PbSi3O8 (P2/m); r²SCAN; elastic-constant Debye temperature T_D 753.1 K